DFT results

Calculations on a pair made of a phosphorus-for-carbon substitution and a carbon monovacancy (P<sub>C</sub>–V<sub>C</sub>) in 4H-SiC (in its lowest form at each charge) with HSE06 hybrid DFT (remark: its two charges lie on unlike sites or axes; not checked against measurements) yield an E(2+/+) - E<sub>VBM</sub> of 0.99 eV, a d(E<sub>T</sub> − E<sub>V</sub>)/dp, +2/+1 level of -6 meV/GPa and a pressure coefficient of the depth of the (+2/+1) charge transition level below the conduction band edge of 8 meV/GPa. With HSE06 hybrid DFT, we obtain for interstitial Co in monoclinic HfO2 (P21/c) (net spin 1 μB at charge 0 and 0 μB at charge -1) an E(0/−) - E<sub>VBM</sub> of 5.13 eV and an E<sub>CBM</sub> - E(0/−) of 0.59 eV. Calculations on an arsenic-for-nitrogen substitution (As<sub>N</sub>) in alpha-Si<sub>3</sub>N<sub>4</sub> (on the 6c site with 3 Si neighbours at a mean 1.73 Å) with r²SCAN with HSE06 band edges (remark: the host's gap may be too narrow) yield an E(2+/+) - E<sub>VBM</sub> of 0.90 eV, an E<sub>CBM</sub> - E(2+/+) of 5.23 eV, an E(+/0) - E<sub>VBM</sub> of 1.36 eV, an E<sub>CBM</sub> - E(+/0) of 4.77 eV, an E(0/2−) - E<sub>VBM</sub> of 5.01 eV and an E<sub>CBM</sub> - E(0/2−) of 1.12 eV.